Calculations on MgBeGe2P4 (space group C2) with GW (G0W0@r2SCAN) yield a computed band gap E_g of 2.08 eV.
Calculations on the Sn2Pb3Se4Te(11-20) surface (space group R3m) (8.6 Å slab) with HISS yield a computed band gap E_g of 1.47 eV.
Calculations on ordered Cs0.5Rb0.5Mg2Hg2As3 (space group Fmmm) with r2SCANh yield a computed band gap E_g of 0.64 eV.
With DFT (PBEsol), we obtain for the (010) surface of MnB4 (space group Pnnm) (16.0 Å film) a computed band gap E_g of 0.00 eV.
Calculations on the (110) surface of Ni5CuAl4 (space group P4/mmm) (6.1 Å film) with HSEsol yield a computed band gap E_g of 0.00 eV.
With hybrid DFT (HSE06), we obtain for a (100)-oriented slab of Mo2WTa3 (slab thickness of about 9 Å, indexed in the ordered cell, Mo atoms nearest the surface replaced with Nb) a computed band gap E_g of 0.00 eV.
Calculations on ordered BaAl1.5Ga0.5O4 (space group P3) with hybrid DFT (HSE06) yield a computed band gap E_g of 5.41 eV.
With HSE03, we obtain for the CuCs5Sb2(11-20) surface (space group R-3m) (12.7 Å slab) a computed band gap E_g of 0.58 eV.
With hybrid DFT (HSE06), we obtain for Al3Zn6AuAg2La12 (space group C2/m) a computed band gap E_g of 0.00 eV.
With hybrid DFT (HSE06), we obtain for the Ru2VNb(110) surface (space group P4/mmm) (4.1 Å slab) a computed band gap E_g of 0.00 eV.
With hybrid DFT (HSE06), we obtain for SnCdBeSiP4 (space group I-4) a computed band gap E_g of 1.54 eV.
Calculations on WV2 (space group C2/m) with PBEsol+DMFT yield a computed band gap E_g of 0.00 eV.
With hybrid DFT (HSE06), we obtain for the Sn3Y5(101) surface (space group I4/mcm) (5.4 Å slab) a computed band gap E_g of 0.00 eV.
Calculations on the Rh3RuHf4(100) surface (space group I4/mmm) (6.8 Å slab) with hybrid DFT (HSE06) yield a computed band gap E_g of 0.00 eV.
Calculations on the NiRu2Mo(100) surface (space group Imm2) (4.1 Å slab) with hybrid DFT (HSE06) yield a computed band gap E_g of 0.00 eV.
Calculations on ZnTi3N (space group P63/mmc) with hybrid DFT (HSE06) yield a computed band gap E_g of 0.00 eV.
Calculations on the (110) surface of LaScAgGa (space group F-43m) (7.6 Å film) with hybrid DFT (HSE06) yield a computed band gap E_g of 0.00 eV.
Calculations on Al2Ga3N2Sb3 (space group Cm) with DFT (r2SCAN) yield a computed band gap E_g of 0.00 eV.
Calculations on Sn3SiS6 (space group R3) with GW (G0W0@HSE06) yield a computed band gap E_g of 1.53 eV.
Calculations on the Y2PTe(11-20) surface (space group R-3m) (4.1 Å slab) with hybrid DFT (HSE06) yield a computed band gap E_g of 0.00 eV.
With HSE12s, we obtain for the Al2InAs3(100) surface (space group Cmc21) (12.3 Å slab) a computed band gap E_g of 2.10 eV.
Calculations on the CaRbSb(100) surface (space group P4/nmm) (10.7 Å slab) with hybrid DFT (HSE06) yield a computed band gap E_g of 1.56 eV.
With DFT (PBEsol), we obtain for Pd2PtZn2O8 (space group C2/m) a computed band gap E_g of 0.92 eV.
Calculations on the caesium lead iodide(100) surface (space group Cmcm) (9.4 Å slab) with hybrid DFT (HSE06) yield a computed band gap E_g of 2.96 eV.